With r2SCAN, we obtain for Co3InSnS2 [R-3m] (at 300 K) a phonon thermal conductivity along the a axis of 5.8 W/mK, a κL along b of 5.8 W/mK and a lattice thermal conductivity κl in the c direction of 3.4 W/mK.
With r2SCAN+rVV10, we obtain for PtSeS [C2/m, monoclinic] (at 600 K) a κ_lat of 26 W/mK, an isotopically pure lattice thermal conductivity of 27 W/mK, a lattice thermal conductivity of a polycrystal with 100 nm grains of 13 W/mK, a lattice thermal diffusivity αL of 14 mm²/s, an isochoric heat capacity per unit volume of 1.89 MJ/(m³ K) and a heat-capacity-weighted anharmonic phonon linewidth as a percentage of frequency of 0.74.
Calculations on thortveitite-type In2Si2O7 (at 600 K) with r2SCAN yield a κ_lat of 4.5 W/mK, an isotopically pure lattice thermal conductivity of 4.5 W/mK, a lattice thermal conductivity of a polycrystal with 100 nm grains of 3.3 W/mK, a lattice thermal diffusivity αL of 1.5 mm²/s, an isochoric heat capacity per unit volume of 3.04 MJ/(m³ K) and a heat-capacity-weighted anharmonic phonon linewidth as a percentage of frequency of 3.9.
With r2SCAN+rVV10, we obtain for stibioclaudetite (SbAsO3) [P2_1/c, monoclinic] (at 300 K) a phonon thermal conductivity along the a axis of 3.5 W/mK, a κL along b of 1.4 W/mK and a lattice thermal conductivity κl in the c direction of 3.0 W/mK.